## antipolar orthorhombic (Pbca) HfO2 with Al on 6.25% of the cation sites and Nb on 6.25% of the cation sites, clamped to the polar phase's (001) plane at -2% biaxial strain, in its own lowest orientation, one quasi-random Hf28Al2Nb2O64 cell
r2SCAN+rVV10 results
average effective coordination number of Al: 5.1
mean bond length at Al sites: 1.949 Å
average effective coordination number of Hf: 6.8
mean bond length at Hf sites: 2.131 Å
average effective coordination number of Nb: 6.5
mean bond length at Nb sites: 2.044 Å

## atomic O overlayer on RuAl(110) with mixed Al/Ru termination, 5.3 O/nm²
BEEF-vdW on rescaled rev-vdW-DF2 geometries results
remark: the same calculation in rev-vdW-DF2 missed its lab check on pure metals
layer adsorption energy per O atom, referenced to H<sub>2</sub>O(g) minus H<sub>2</sub>(g), exothermic negative: -0.71 eV